{"compound": "non-crystalline Si3N4 with 4.3 surface NH2 and 4.3 surface NH per square nanometer", "system": "reaction [C4H8O]* + Mo(PhEt)2 → [C4H8O]Mo(PhEt)* + PhEt (Mo(PhEt)2 = bis(ethylbenzene)molybdenum) at a full inhibitor layer of butanal (bound by butanal → C4H8O*; 0.9 per nm²), 1.16 nm² supercell", "method": "rev-vdW-DF2//r2SCAN+rVV10", "remark": "not checked against measurements; crowded by its periodic images; from a constrained structure, not a true saddle; its edge-sharing tetrahedra may be unusually reactive; one patch of a glass that a learned potential made; the slab has a lower form", "activation energy from the adsorbed state [eV]": 2.11}
{"compound": "gas-phase dissociative electron attachment e⁻ + TaCl2(OEt) → TaCl2 + OEt⁻", "method": "ωB97M-V//ωB97X-D3(BJ)", "remark": "not checked against measurements; spin-contaminated; a ground state's spin is unsure", "thermochemical threshold at 0 K [eV]": 3.60}
{"compound": "amorphous indium zinc oxide with an atomic In:Zn ratio of 1:3", "system": "In atom (neighbours O at 2.17, 2.23, 2.23, 2.25, 2.28 and 2.31 Å; nearest metal Zn at 2.89 Å; 4.71 Å from the defect) at an O vacancy (charge +1; the missing O was bonded to 1 In and 3 Zn; nearest metals In at 1.9 Å, Zn at 2.2 Å, Zn at 2.5 Å, Zn at 2.5 Å and In at 3.3 Å)", "method": "HSE06 on r2SCAN geometries", "remark": "not checked against measurements; a learned potential made the glass; it may ionize in a larger cell; this method's Ga and In couplings were 30 to 70% too small in two measured radicals; the isotropic part lacks core polarization; this form is never the stable one in HSE06", "¹¹⁵In hyperfine tensor average (A_xx + A_yy + A_zz)/3 [MHz]": 263, "principal ¹¹⁵In hyperfine coupling constant of least magnitude [MHz]": 261, "A_mid(¹¹⁵In) (hyperfine principal value of intermediate magnitude) [MHz]": 262, "¹¹⁵In A-tensor principal value (largest by absolute value) [MHz]": 265}
{"compound": "rupture of the Si–N linkage of Si(OH)2F–NHSiH3 (a molecular model of silicon nitride) by HF and H3O⁺ acting together in water", "system": "extra explicit H2O: 3, etchant: 1 mol/L, preassociated, mechanism: associative", "method": "PBE0-D3(BJ)/SMD//B3LYP-D4", "remark": "this method missed its lab check; the change with temperature is unreliable; ωB97M-V's Si-N barriers are far below those from measured etch rates", "log10(k_Eyring/s⁻¹) per bond at 80 °C with 1 mol/L pre-associated etchant": 5.2}
{"compound": "AlN (10-10) face with all top aluminum sites singly occupied by OH and all top nitrogen sites singly occupied by hydrogen", "system": "N atom (in C6H18HfN3; bonded to 2 C and Hf; one of 3 alike) of the adsorbed product of the step O-H* + Hf(NMe2)4 → O-Hf(NMe2)3* + HNMe2, 1.08 nm⁻² coverage", "method": "r2SCAN on r2SCAN+rVV10 geometries", "remark": "the surface is metastable, as it has a lower form; the product may have lower forms", "ground-state QTAIM charge of N [e]": -1.31, "atoms-in-molecules (AIM) charge on N with the core vacancy present and its charge counted [e]": -1.20, "Bader electrons gained by the adsorbate upon core-hole creation (overestimates the charge transfer)": 0.13, "difference between the highest and lowest initial-state N 1s shifts of like atoms [eV]": 0.22}
{"compound": "[Pd(H2O)4]²⁺ + CH2N5⁻ = [Pd(CH3N5)(OH)(H2O)2]⁺ + H2O (aqueous)", "system": "ligand, in any protonation state: 5-aminotetrazolate", "method": "PBE0-D3(BJ)/SMD//B3LYP-D4 with 12 explicit outer waters", "remark": "the same calculation in ωB97M-V/SMD missed its lab check; the method's mean absolute error on like measurements is 2.2 log units; a structure keeps a stray imaginary mode", "lg K for complex formation at 25 °C": 9.7}
{"compound": "amorphous oxide with a metal composition of In:Ga:Zn = 2:1:1", "system": "O atom (neighbours In at 2.07 Å (which has 5 O), In at 2.11 Å (5 O), In at 2.18 Å (6 O)), quenched structure 1, no defects, broadening of 1 eV, energy axis shifted so the ZnO peak matches experiment", "method": "r2SCAN with half a core hole", "remark": "such values missed their lab check; a learned potential made the glass", "oxygen K-edge photoabsorption onset (defined by σ reaching 0.25 Mb) [eV]": 530.72, "spectral centroid E_c of the oxygen K-edge absorption in the range 528 to 548 eV [eV]": 538.25, "O K-edge XAS peak position (1st of 3 peaks) [eV]": 532.7, "O K-edge NEXAFS peak energy (2nd peak out of 3) [eV]": 537.3, "O K-edge absorption peak energy (3rd of 3 peaks) [eV]": 539.5}
{"compound": "amidinate adlayer of MeC(NMe)2 on CoAl(110) terminated by both Al and Co", "system": "1.6 nm² cell, Me-amd: N,N'-dimethylacetamidinate", "method": "rev-vdW-DF2", "remark": "not checked against measurements; the surface itself rearranges; a forced packing, past saturation; the program warned about an electronic state", "ΔE_f per adsorbate at θ = 4.4 nm⁻² (ref. CH4(g), NH3(g), H2(g)) [eV]": 3.92}
{"compound": "lone O ad-atom on Cu(111)", "method": "r2SCAN+rVV10", "remark": "this method missed its lab check on barriers", "hopping diffusion barrier E_hop along the lowest-barrier direction [eV]": 0.399}
{"compound": "gas-phase reaction ZrCl4(NHMe2) → ZrCl4 + HNMe2", "method": "PBE0-D3(BJ)", "remark": "not checked against measurements", "bond dissociation enthalpy, ΔH_298 [kJ/mol]": 102.1, "molar reaction entropy Δ_rS_m at 298 K and 1 bar [J/(mol K)]": 160}
{"compound": "HfSiO4", "space_group": "I41/amd", "system": "copper incorporated on the hafnium sublattice, ground-state configuration in each charge state", "method": "DD-r2SCAN", "remark": "the supercell may bias an open shell's anisotropy; not checked against measurements", "biaxial strain coefficient of the formation energy ((001) plane, tensile strain positive) in charge state -2, Fermi energy at the valence-band maximum [meV/%]": 91, "dE_f/dε for uniaxial stress ∥ [100] (ε > 0 in tension, q = -2, E_F = E_VBM, min. over orientations) [meV/%]": 31, "strain coefficient of the formation energy (tension positive) for uniaxial loading along [100] with free lateral relaxation, most positive over orientations, charge -2, Fermi level at E_V [meV/%]": 55}
{"compound": "wurtzite Al0.67Sc0.33N containing 8.33 at.% boron relative to total cations", "system": "zero stress, one Al28Sc16B4N48 special quasirandom structure (SQS)", "method": "r2SCAN+rVV10", "effective coordination number of aluminum": 4.0, "average bond length of Al [Å]": 1.901, "effective coordination number of scandium": 4.1, "average bond length of Sc [Å]": 2.088, "effective coordination number of boron": 2.9, "average bond length of B [Å]": 1.508}
{"compound": "NH3 adsorbed on the bare a-Al2O3 surface (a = amorphous)", "system": "non-dissociative adsorption, θ = 0.90 nm⁻²", "method": "r2SCAN+rVV10", "remark": "one small patch, and a learned potential made the glass", "Bader net charge on the adsorbed molecule or its fragments [e]": 0.03, "adsorption-induced change in vacuum level, ΔE_vac [eV]": -1.30}
{"compound": "Ru atom occupying an Ta site in amorphous TaN", "system": "averaged over sites", "method": "RPBE on r2SCAN geometries", "remark": "not checked against measurements; a learned potential made the glass; some hops differ from the host atom's; some hops don't start from their lowest state; sites were chosen for an easy hop of the host's atom", "solute–vacancy binding energy for an adjacent Ta vacancy (positive = attraction) [eV]": -0.13, "ΔQ relative to Ta self-diffusion (ΔE_m − E_b, vacancy mechanism, E_b > 0 for attraction) [eV]": -1.07}
{"compound": "amorphous indium gallium oxide with an atomic In:Ga ratio of 3:1", "system": "O atom (bonded to 4 In; 2.94 Å from the defect) at interstitial H (charge -1; as a hydroxyl; nearest metals In at 2.7 Å, In at 2.7 Å, In at 2.7 Å, In at 2.8 Å and In at 2.9 Å)", "method": "r2SCAN", "remark": "not checked against measurements; a learned potential made the glass; it may ionize in a larger cell; metals trap two of the electrons, and in HSE06 such forms are almost never as stable as charge +1; without the cell's charged background, about 0.2 eV higher per unit of positive charge; with the core hole its sign may differ", "initial-state chemical shift of the O 1s binding energy from its mean in the defect-free film [eV]": 0.60, "initial-state O 1s core-level shift (CLS) from the same atom's binding energy in the pristine structure [eV]": 0.19}
{"compound": "zinc-blende SiGe", "system": "platinum incorporated on the silicon sublattice, ordered alloy, ground-state structure in each charge state", "method": "DD-r2SCAN", "remark": "the same atoms are lower as another defect; the spin is unsure; not checked against measurements", "ε(+/0) − E_v [eV]": 0.29, "pressure coefficient of ε(+1/0) − E_V [meV/GPa]": -4, "pressure derivative of the (+1/0) level depth below the conduction-band minimum [meV/GPa]": -12}